First-principles data

We ran RPBE on Ru at the fcc Cu Σ5 (210)[001] symmetric tilt GB (areal solute density 1/0.86 nm⁻²) (remark: only its sign in r2SCAN was checked against measurements) and found that its Rice-Wang change in the work of separation per solute atom (negative if embrittling) (solute at its most stable site on either fracture surface) is -0.13 eV.

We ran rev-vdW-DF2 on CH3C(C)CC(CH)CH3 adsorbed on Ru(10-11) (remark: this method missed its lab check) and found that its formation energy (against CH4(g) and H2(g)) is 4.75 eV.

We ran HSE06 on r²SCAN geometries on a Ga atom (bonded to 4 O; 3.22 Å from the defect) at an O vacancy holding one H (charge -1; as H on metal; the missing O was bonded to 2 In, 1 Ga and 1 Zn; nearest metals In at 2.1 Å, Ga at 2.1 Å, Zn at 2.2 Å, In at 2.3 Å and Zn at 3.3 Å) in non-crystalline InGaZnO$_4$ (remark: such values missed their lab check; a learned potential made the glass; it may ionize in a larger cell; metals trap two of the electrons, and in HSE06 such forms are almost never as stable as charge +1) and found that its quadrupole coupling C_Q of ⁷¹Ga is -21.1 MHz.

When the P$_{\mathrm{O}}$ defect in alpha-quartz SiO$_2$ (#154) (M$_{tot}$ = 1 μ_B at q = +4, M$_{tot}$ = 0 μ_B at q = +3, metastable state at q = +4) is calculated with DD-r²SCAN (remark: it has rearranged away from the named sites; one charge is never the lowest (negative U); an unsure charge correction; such values missed their lab check), the relaxation energy (charge +4, from the geometry of charge +3) is 2.50 eV and the relaxation energy (charge +3, from the geometry of charge +4) is 2.82 eV.

When vanadium (V, which isn't a vacancy) on Si's site in beta-Si3N4 (P63/m) (in its lowest form at each charge) is calculated with hybrid DFT (HSE06) (remark: not checked against measurements), the relaxation volume (charge -1, Fermi level at the valence band top) is 8.5 Å³ and the relaxation volume (charge -1, Fermi level at the conduction band bottom) is 6.3 Å³.

We ran RPBE//r²SCAN+rVV10 on the etch step (*Si)GeBr3 + Br(g) → *Si• + GeBr4(g) (Br• breaking the last Ge-Si back bond, from the Ge side) on (111) surface of silicon with one H atop every top-layer Si atom (surface area of 1.15 nm² per cell) (remark: r2SCAN+rVV10 missed its lab check on barriers; a barrierless path may exist; semilocal DFT tends to lower or remove radicals' barriers; the saddle covers only a later part of the step) and found that its activation barrier (from the adsorbed state) is 0.46 eV and its overall barrier (largest rise from any state to a later one, desorption included) is 0.46 eV.

We ran r²SCAN+rVV10 on one Na atom on free-standing monolayer 1H-MoSe2 with one Mo vacancy (where it lands, in a periodic sheet of 80 atoms) and found that its highest filled level relative to the vacuum (on the atom's side) is -4.66 eV and its lowest empty level relative to the vacuum (on the atom's side) is -4.31 eV.

We ran optB88-vdW//r²SCAN+rVV10 on the reaction [C6H6N]* + MoCl5 → Cl* + [C6H6N]MoCl4 at a full inhibitor layer of aniline (bound by aniline + OH* → C6H6N* + H2O; 4.2 per nm²) on non-crystalline HfO$_2$ with 6.7 surface OH groups per square nanometer (A = 1.19 nm² per cell) (remark: not checked against measurements; from a constrained structure, not a true saddle; one patch of a glass that a learned potential made) and found that its transition-state energy (relative to the separated reactants) is 0.20 eV.